Simulation summary

r2SCAN+rVV10 predicts that (Zn, Ge) co-doped layered hexagonal GaN with 8.33% Zn and 8.33% Ge on the cation sites, layers held flat (relaxed lattice parameters and positions (zero stress), one Ga40Zn4Ge4N48 SQS, no configurational averaging) has an average volume per cation of 22.19 Å^3 and a ratio of lattice constants c/a of 1.422. r2SCAN+rVV10 gives Ba-doped monoclinic HfO2 (P21/c) with Ba on 6.25% of cation sites and charge-compensating vacancies on 3.12% of O sites (epitaxially strained to the (001) plane of the polar phase at -2% biaxial strain, in its own lowest-energy orientation, single Hf30Ba2O62 SQS) (remark: the monoclinic phase is strongly distorted) an average volume per cation of 34.37 Å^3 and a mean of the two in-plane normal stresses (positive in tension) of -6.8 GPa. r2SCAN+rVV10 predicts that rock salt AlN with As on 8.33% of the anion sites (σ = 0, Al48N44As4 supercell) has an average volume per cation of 18.67 Å^3. r2SCAN+rVV10 gives gallium-doped Hf0.25Zr0.75O2 in the polar Pca2_1 phase, Ga on 6.25% of cation sites with compensating V_O on 1.56% of O sites (mechanically free, single SQS configuration Zr23Hf7Ga2O63, uniform polarization flip, spacer layers turn polar and polar layers turn into spacers) a cell volume per cation at the saddle point of 33.67 Å^3 and a calculated bandgap (at the transition state) of 4.1 eV. r2SCAN+rVV10 predicts that polar orthorhombic (Pca21) HfO2 with Sn on 6.25% of the cation sites ((111) film at +2% biaxial strain, one quasi-random Hf30Sn2O64 cell, lowest unconstrained path found for polarization reversal in 32 formula units) has a cell volume per cation at the saddle point of 33.60 Å^3 and a calculated bandgap (at the transition state) of 4.3 eV. r2SCAN+rVV10 gives Sc-doped, O-deficient tetragonal ZrO2 (P42/nmc) with Sc on 12.5% of cation sites and compensating vacancies on 3.12% of O sites (epitaxially strained to the (111) plane of the polar phase at +2% biaxial strain, in its own lowest-energy orientation, single Zr28Sc4O62 SQS) (remark: the tetragonal cell is distorted, and is tetragonal only on average) an average volume per cation of 33.98 Å^3 and a mean of the two in-plane normal stresses (positive in tension) of 3.6 GPa. r2SCAN+rVV10 predicts that polar orthorhombic (Pca21) HfO2 with Nd on 6.25% of the cation sites and compensating vacancies on 1.56% of the O sites (clamped to the polar phase's (111) plane at -2% biaxial strain, in its own lowest orientation, one quasi-random Hf30Nd2O63 cell) has an average volume per cation of 33.10 Å^3 and a mean of the two in-plane normal stresses (positive in tension) of -7.4 GPa. r2SCAN+rVV10 predicts that Sn-alloyed polar Pca2₁ Hf0.5Zr0.5O2 with Sn on 6.25% of cation sites (epitaxially strained to the (001) plane of the polar phase at -2% biaxial strain, in its own lowest-energy orientation, single Hf15Zr15Sn2O64 SQS) has an average volume per cation of 33.51 Å^3 and a mean of the two in-plane normal stresses (positive in tension) of -0.4 GPa. r2SCAN+rVV10 predicts that (Zn, Zr) co-doped layered hexagonal AlN with 8.33% Zn and 8.33% Zr on the cation sites, layers held flat (film constrained in plane to the (0001) net of the wurtzite phase, equibiaxial strain +3%, alloy modeled by one Al40Zn4Zr4N48 SQS) has an average volume per cation of 20.15 Å^3, a ratio of lattice constants c/a of 1.344 and a mean of the two in-plane normal stresses (positive in tension) of -10.5 GPa. r2SCAN+rVV10 predicts that yttrium-doped HfO2 in the polar Pca2_1 phase, Y on 6.25% of cation sites with compensating V_O on 1.56% of O sites ((001) epitaxial film, biaxial strain of -2%, alloy modelled by one Hf30Y2O63 SQS, spatially uniform switching where the spacer layers turn polar and the polar layers turn into spacers) has a cell volume per cation at the saddle point of 32.53 Å^3 and a calculated bandgap (at the transition state) of 4.2 eV. r2SCAN+rVV10 predicts that (Ca, Si) co-doped layered hexagonal AlN with 16.7% Ca and 16.7% Si on the cation sites, layers held flat (film constrained in plane to the (0001) net of the wurtzite phase, equibiaxial strain -2%, alloy modeled by one Al32Ca8Si8N48 SQS) has an average volume per cation of 21.75 Å^3, a ratio of lattice constants c/a of 1.659 and a mean of the two in-plane normal stresses (positive in tension) of -19.1 GPa. r2SCAN+rVV10 gives Pbcn-phase Hf0.5Zr0.5O2 (epitaxially strained to the (101) plane of the polar phase at +3% biaxial strain, in its own lowest-energy orientation, single Hf16Zr16O64 SQS) an average volume per cation of 36.50 Å^3 and a mean of the two in-plane normal stresses (positive in tension) of -0.9 GPa. r2SCAN+rVV10 gives (Mg, Mo) co-doped layered hexagonal GaN with 12.5% Mg and 4.17% Mo on the cation sites, layers held flat (relaxed lattice parameters and positions (zero stress), one Ga40Mg6Mo2N48 SQS, no configurational averaging) an average volume per cation of 22.45 Å^3 and a ratio of lattice constants c/a of 1.390. r2SCAN+rVV10 gives polar orthorhombic (Pca21) Hf0.5Zr0.5O2 with Ba on 6.25% of the cation sites and compensating vacancies on 3.12% of the O sites ((111) film at -2% biaxial strain, one quasi-random Hf15Zr15Ba2O62 cell, uniform polarization reversal with oxygen crossing the cation planes, through Pbcm) a cell volume per cation at the saddle point of 33.15 Å^3 and a calculated bandgap (at the transition state) of 4.1 eV. r2SCAN+rVV10 predicts that (Li, Ga)-codoped w-ZnO with Li on 16.7% and Ga on 16.7% of cation sites (cell relaxed to zero stress, single Zn32Li8Ga8O48 SQS, lowest-energy polarization inversion path found with no imposed uniformity, 48 f.u.) has a cell volume per cation at the saddle point of 23.24 Å^3, a c/a ratio in the transition-state geometry of 1.597 and a calculated bandgap (at the transition state) of 1.1 eV. r2SCAN+rVV10 gives layered hexagonal (held flat) GaN with Ca on 25% of the cation sites and Ge on 25% of the cation sites (stress-free, one quasi-random Ga24Ca12Ge12N48 cell) an average volume per cation of 24.55 Å^3 and a ratio of lattice constants c/a of 1.337. r2SCAN+rVV10 predicts that layered hexagonal (held flat) AlN with Mg on 16.7% of the cation sites and Si on 16.7% of the cation sites (clamped to the wurtzite phase's (0001) plane at +1% biaxial strain, one quasi-random Al32Mg8Si8N48 cell) has an average volume per cation of 18.76 Å^3, a ratio of lattice constants c/a of 1.389 and a mean of the two in-plane normal stresses (positive in tension) of -24.2 GPa. r2SCAN+rVV10 predicts that the antipolar Pbca phase of HfO2 with Al and P substituted on 6.25% and 6.25% of the cation sites, respectively (relaxed lattice parameters and positions (zero stress), one Hf28Al2P2O64 SQS, no configurational averaging) has an average volume per cation of 32.54 Å^3. r2SCAN+rVV10 predicts that Mg-doped zinc-blende BeO (8.33% of cations replaced) (relaxed lattice parameters and positions (zero stress), one Be44Mg4O48 SQS, no configurational averaging) has an average volume per cation of 14.34 Å^3. r2SCAN+rVV10 predicts that orthorhombic antipolar Hf0.5Zr0.5O2 (space group No. 61, Pbca) containing strontium on 3.12% of its cation sites and charge-balancing oxygen vacancies on 1.56% of its O sites (epitaxially strained to the (001) plane of the polar phase at +2% biaxial strain, in its own lowest-energy orientation, single Zr16Hf15SrO63 SQS) has an average volume per cation of 34.19 Å^3 and a mean of the two in-plane normal stresses (positive in tension) of 6.2 GPa. r2SCAN+rVV10 predicts that wz-ZnO with a cation-site Cd concentration of 8.33% (film orientation (0001), biaxial strain 0%, one Zn44Cd4O48 SQS, switching path: uniform, via layered hexagonal) has a cell volume per cation at the saddle point of 22.36 Å^3, a c/a ratio in the transition-state geometry of 1.495 and a calculated bandgap (at the transition state) of 1.2 eV. r2SCAN+rVV10 predicts that orthorhombic antipolar ZrO2 (space group No. 61, Pbca) containing aluminum on 12.5% of its cation sites and charge-balancing oxygen vacancies on 3.12% of its O sites (epitaxially strained to the (001) plane of the polar phase at 0% biaxial strain, in its own lowest-energy orientation, single Zr28Al4O62 SQS) has an average volume per cation of 32.97 Å^3 and a mean of the two in-plane normal stresses (positive in tension) of 0.8 GPa. r2SCAN+rVV10 gives Hf-doped layered hexagonal AlN with charge-compensating cation vacancies (Hf on 6.25%, vacancies on 2.08% of cation sites), layers held flat (film constrained in plane to the (0001) net of the wurtzite phase, equibiaxial strain +3%, alloy modeled by one Al44Hf3N48 SQS) an average volume per cation of 19.55 Å^3, a ratio of lattice constants c/a of 1.337 and a mean of the two in-plane normal stresses (positive in tension) of -11.6 GPa. r2SCAN+rVV10 predicts that terbium-doped Hf0.5Zr0.5O2 in the polar Pca2_1 phase, Tb on 6.25% of cation sites with compensating V_O on 1.56% of O sites (mechanically free, single SQS configuration Hf15Zr15Tb2O63, uniform polarization flip, spacer layers turn polar and polar layers turn into spacers) (remark: 4f levels left out) has a cell volume per cation at the saddle point of 33.91 Å^3 and a calculated bandgap (at the transition state) of 4.1 eV. r2SCAN+rVV10 predicts that wurtzite GaN with Mg on 8.33% of the cation sites and Hf on 8.33% of the cation sites ((0001) film at 0% biaxial strain, one quasi-random Ga40Mg4Hf4N48 cell, uniform polarization reversal through the layered hexagonal structure) has a cell volume per cation at the saddle point of 22.38 Å^3, a c/a ratio in the transition-state geometry of 1.536 and a calculated bandgap (at the transition state) of 2.0 eV. r2SCAN+rVV10 gives h-BN-like GaN with 4.17% Dy substitution on the cation sublattice, layers constrained to be planar (relaxed lattice parameters and positions (zero stress), one Ga46Dy2N48 SQS, no configurational averaging) an average volume per cation of 22.64 Å^3 and a ratio of lattice constants c/a of 1.413. r2SCAN+rVV10 gives polar orthorhombic (Pca21) Hf0.5Zr0.5O2 with Ho on 12.5% of the cation sites and compensating vacancies on 3.12% of the O sites (stress-free, one quasi-random Hf14Zr14Ho4O62 cell) an average volume per cation of 34.20 Å^3 and a mean polar off-site displacement of the anion sublattice from fluorite of 0.236 Å. r2SCAN+rVV10 gives beryllium-doped HfO2 in the polar Pca2_1 phase, Be on 3.12% of cation sites with compensating V_O on 1.56% of O sites ((111) thin film, in-plane biaxial strain 0%, one Hf31BeO63 quasirandom supercell, homogeneous ferroelectric switching with the path passing through the tetragonal polymorph) (remark: the tetragonal structure is distorted) a cell volume per cation at the saddle point of 33.10 Å^3 and a calculated bandgap (at the transition state) of 4.8 eV. r2SCAN+rVV10 predicts that (Ca, Ge)-codoped w-GaN with Ca on 4.17% and Ge on 4.17% of cation sites (cell relaxed to zero stress, single Ga44Ca2Ge2N48 SQS, lowest-energy polarization inversion path found with no imposed uniformity, 48 f.u.) has a cell volume per cation at the saddle point of 23.59 Å^3, a c/a ratio in the transition-state geometry of 1.646 and a calculated bandgap (at the transition state) of 2.1 eV. r2SCAN+rVV10 predicts that (Zn, Si)-codoped w-Al0.67Sc0.33N with Zn on 8.33% and Si on 8.33% of cation sites (cell relaxed to zero stress, single Al24Sc16Si4Zn4N48 SQS, lowest-energy polarization inversion path found with no imposed uniformity, 48 f.u.) has a cell volume per cation at the saddle point of 23.26 Å^3, a c/a ratio in the transition-state geometry of 1.523 and a calculated bandgap (at the transition state) of 2.7 eV. r2SCAN+rVV10 gives polar orthorhombic (Pca21) HfO2 with La on 3.12% of the cation sites, Y on 3.12% of the cation sites and compensating vacancies on 1.56% of the O sites (stress-free, one quasi-random Hf30LaYO63 cell, lowest unconstrained path found for polarization reversal in 32 formula units) a cell volume per cation at the saddle point of 33.25 Å^3 and a calculated bandgap (at the transition state) of 4.1 eV. r2SCAN+rVV10 gives polar orthorhombic (Pca21) HfO2 with Y on 12.5% of the cation sites and compensating vacancies on 3.12% of the O sites ((111) film at +2% biaxial strain, one quasi-random Hf28Y4O62 cell, lowest unconstrained path found for polarization reversal in 32 formula units) a cell volume per cation at the saddle point of 34.51 Å^3 and a calculated bandgap (at the transition state) of 4.3 eV.